DFT results

crystal  space group  theory  mean bond length at the Bi site for 8-fold coordination [Å]
Li9Bi2Sb  Immm  DFT-PBEsol  2.871